DFT results

Crystal	Space group	System	Theory	Remark	top zone-centre optical mode [cm⁻¹]
CdCl2-type nickel dichloride	-	-3% biaxial strain in the (0001) plane, other dimensions held	PET-OMat-S+D3(BJ) (machine-learned potential)	without LO-TO splitting	281
Al$_5$P$_2$As$_3$	Cm	-	GFN1-xTB (tight binding)	without LO-TO splitting	407
AuMnSi	F$\bar{4}$3m	-	DFT (PBE)	without LO-TO splitting	224
WSiC$_2$	R3m	-	MACE-MPA-0 (machine-learned potential)	without LO-TO splitting	699
HfZrNbN3	Imm2	-	SevenNet-0 (machine-learned potential)	without LO-TO splitting	468
HfNb2WN2	P4mm	-	PET-OMat-S (machine-learned potential)	without LO-TO splitting	649
InGaN$_2$	P3m1	-1.5% uniaxial strain along [11-20], other dimensions held	GFN1-xTB (tight binding)	without LO-TO splitting	474
tetragonal silver tetraiodomercurate(II)	-	-	DFT (PBEsol)	without LO-TO splitting	130
Fe$_5$Ni$_3$	C2	-	PET-OMat-S (machine-learned potential)	without LO-TO splitting	307
CdSiCS	P3m1	-	SevenNet-0 (machine-learned potential)	without LO-TO splitting	673
KLaTi$_2$O$_6$	Amm2	-	DFT (PBEsol)	without LO-TO splitting	737
Cd$_4$Se$_3$S	P$\bar{4}$3m	-	r²SCAN+D4	without LO-TO splitting	259
ScAlBN3	P3m1	-	r²SCAN+rVV10	without LO-TO splitting	1056
Hf2Ag	I4/mmm	+3% biaxial strain in the (001) plane, other dimensions held	CHGNet 0.3.0 (machine-learned potential)	doubtful: it relaxed to a cell whose proportions differ from the given one's by over 8%; without LO-TO splitting	104
Al2AsSb	R3m	-1.5% biaxial strain in the (0001) plane	MACE-MPA-0 (machine-learned potential)	without LO-TO splitting	340
CdZrCSe	P3m1	-1% uniaxial strain along [0001]	SevenNet-l3i5 (machine-learned potential)	without LO-TO splitting	662